First-principles data

Task: estimate the r2SCAN result for ZnMoN2 (P63mc).
Answer: calculated minimum direct band gap 1.51 eV

Task: estimate the strained cells' levels (r2SCAN, without spin-orbit coupling) result for NaAlSn5 (P1) (temperature: 900, bands: hse06, carriers: electrons, doping: 19).
Answer: electron DP constant 2.9 eV

Task: estimate the r2SCAN result for Nd7ThB48 (Pm-3m).
Answer: ρ 5.20 g/cc, energy above the lowest-energy combination of other phases 1 meV atom⁻¹ and total DOS at the Fermi energy 0.12 per eV per atom

Task: estimate the r2SCAN, for the best-conducting or the mean polarisation result for Sc17CO6N10 (C2/m).
Answer: lowest plasmon energy ħω_p (highest-conductivity or averaged polarization) 1.84 eV

Task: estimate the r2SCAN+rVV10 result for caesium germanium chloride (I-43m).
Answer: volume per atom 30.7 Å^3/atom

Q: What does HSE06+D3 give for Sb2SiTe4 (R-3m)?
A: The formation enthalpy is -0.03 eV/atom.

Q: What does a fit to the RPA's screening (on r2SCAN's bands) give for ordered Ge0.25Si0.75C (I-42m)?
A: The inverse screening length μ is 1.44 Å⁻¹.

Q: What does G0W0 from r2SCAN give for silicon carbide (Pbca)?
A: The minimum vertical band gap from one-shot GW with spin-orbit coupling is 4.27 eV and the calculated difference between the direct and fundamental band gaps (G0W0+SOC) is 0.40 eV.